Compound & Space group & System & Functional & Result \\
\hline
MgBeZn2Te4 & R3m & -0.8% biaxial strain in the (10-10) plane & HSE06 hybrid DFT & calculated smallest direct gap 2.610 eV; E_strain 1.028 meV atom⁻¹; average in-plane normal stress (+ tensile, − compressive) -0.730 GPa \\
CuBiO2 & C2/m & - & HSE06 hybrid DFT & calculated smallest direct gap 2.778 eV \\